Computed values

* adsorbate-free Ru (0001) facet, surface Ru atom (bonded to 9 Ru, and to N and Ti of the adsorbate; 0.1 Å above the adsorbate-free surface's top heavy atom; one of 2 alike) beside the adsorbed product of the step Ti(NMe2)4 → Ti(NMe2)3* + NMe2*, at a coverage of 0.99/nm²: r2SCAN ΔSCF on r2SCAN+rVV10 geometries (remark: its lab check passed, but had no case like this; the product may have lower forms) Fermi-referenced Ru 3d5/2 XPS binding energy calibrated to a single measured peak 279.83 eV, ΔE_B(Ru 3d5/2) relative to the substrate line -0.17 eV, initial-state contribution to the Ru 3d5/2 core-level shift relative to the substrate peak -0.19 eV, screening component of the substrate-referenced ruthenium 3d5/2 binding-energy shift 0.02 eV